Compound & Symmetry & Theory & Mean nearest-neighbour (NN) distance of thallium for a coordination number of 3 [angstrom] & Mean nearest-neighbour (NN) distance of indium for a coordination number of 3 [angstrom] \\
\hline
monoclinic Sc$_{4}$In$_{3}$TlO$_{8}$ & Pm & HSE06 & 2.665 & 2.437 \\